Simulation summary

Calculations on TaInBa4O8 (space group Cmmm, orthorhombic) with HSE yield a computed band gap of 4.87 eV.